Computed values

Calculations on SnGe2ZnO4 (Pmm2) with rVV10 yield a hole mass (harmonic mean over directions) of 0.922 m_e.